The (100) surface plane of magnesium zinc mercury oxide (Mg3Zn2HgO6) (C2) (14.7 Å thin film) was studied in PBEsol, where its electron affinity equals 4.72 eV.